DFT results

With DFT (LDA), we obtain for Y2VPO8 [I-4m2] a bulk modulus K of 155 GPa. Calculations on AlGa3Sb3P [R3m] with PET-OMat-S (machine-learned potential) yield a bulk modulus K of 51 GPa.